DFT results

crystal  space group  system  method  result
trirutile-type Bi2MgO6  -  -  r²SCAN  median optical excitation energy 4.728 eV
fergusonite LuNbO4  C2/c  +3% biaxial strain in the (001) plane  GGA-PBEsol  median optical excitation energy 8.042 eV; strain-induced change in total energy 10.86 meV/atom; average of the two in-plane principal stresses (tension taken as positive) 3.854 GPa
NaF5  I41/amd, no. 141  under 5 GPa  GGA-PBEsol  median optical excitation energy 1.421 eV
BaZnO2  P4/nmm  -  r²SCAN  median optical excitation energy 8.562 eV
Ba3Ga3Si2SbO14  P321  -  GGA-PBEsol  median optical excitation energy 10.05 eV
AlCu2BS4  Aem2, no. 39  -  r²SCAN  median optical excitation energy 6.051 eV; energy relative to the I-4 ordering 45.04 meV/atom
MgAu2F8  I422  -  HSE  median optical excitation energy 10.65 eV
InGa4AlN6  P3  -1.5% uniaxial strain along [0001]  r²SCAN  median optical excitation energy 8.016 eV; strain-induced change in total energy 2.904 meV/atom; σ (uniaxial, tension positive) -4.735 GPa
MgPbSe2  Pmmn, no. 59  -  DFT-LDA  median optical excitation energy 2.809 eV
AuNCO  Pm, no. 6  -  G0W0+BSE  median optical excitation energy 4.724 eV
Tl2PtF6  P-3m1, no. 164  uniaxially strained by +3% along [1-100], zero transverse strain  r²SCAN  median optical excitation energy 7.177 eV; strain-induced change in total energy 1.316 meV/atom; σ (uniaxial, tension positive) 1.457 GPa
Al2SbP  I-42d  at 0.5 GPa  GGA-PBEsol  median optical excitation energy 3.914 eV
mercury(II) cyanamide  P21/c, no. 14  -  rev-vdW-DF2  median optical excitation energy 5.919 eV
HfTeF2  Pmmn, no. 59  -  SCAN+rVV10  median optical excitation energy 4.181 eV
Ga2Al2NAs3  P-4m2  +0.75% biaxial strain in the (001) plane  r²SCAN  median optical excitation energy 4.839 eV; strain-induced change in total energy 0.979 meV/atom; average of the two in-plane principal stresses (tension taken as positive) 1.057 GPa
GeF4  I-43m  at 2 GPa  mBJ  median optical excitation energy 17.65 eV